DFT-r2SCAN run on Ga2SrO4 (C2) finished: electronic permittivity behind the polarons = 3.18, static permittivity behind the polarons = 11.8, saturation velocity by the textbook estimate = 1.05 10⁵ m/s
AMSET without the carriers' screening of phonons (r2SCAN's bands fitted to HSE06's, with spin-orbit coupling) run on AgAuGeSe3 (Cc), temperature: 600, bands: hse06, carriers: electrons, doping: 19 finished: Seebeck coefficient with 10¹⁹ electrons per cm³ at 600 K by AMSET = -304 μV/K, peak power factor with electrons at 600 K by AMSET = 4.8 μW/(cm K²), peak power factor with electrons at 600 K by AMSET along the best axis = 8.4 μW/(cm K²), ratio of the best axis's peak power factor with electrons at 600 K by AMSET to the worst axis's at that doping = 3.3, peak figure of merit with electrons at 600 K for an assumed lattice = 0.26
DFT-r2SCAN run on Mo2Zr2C3 (C2/m), (31-1) surface plane finished: work function = 3.74 eV
DFT-r2SCAN run on Zr2Y2O7 (P-1) (remark: without LO-TO splitting) finished: highest zone-center phonon frequency = 706 cm⁻¹
DFT-r2SCAN run on Ga2InCa2GeSi2O12F (P21/m) finished: volume = 11.8 Å³ per atom
r2SCANh run on Sc2WO6 (P2/c) finished: calculated least direct gap = 4.51 eV, calculated band gap with spin-orbit coupling = 4.44 eV, density = 6.31 g/cm³, energy above competing phases = 6 meV/atom
DFT-r2SCAN run on Al3Mn2 (P4132) finished: formation energy = -0.20 eV per atom [lab value: Al3Mn2 (phase not stated): formation enthalpy -15.3 kcal/mol (298 K)]
PBEsol+U run on Nb6Fe2Ba4Rb3CsO24 (R3m) (remark: without LO-TO splitting) finished: highest zone-center phonon frequency = 810 cm⁻¹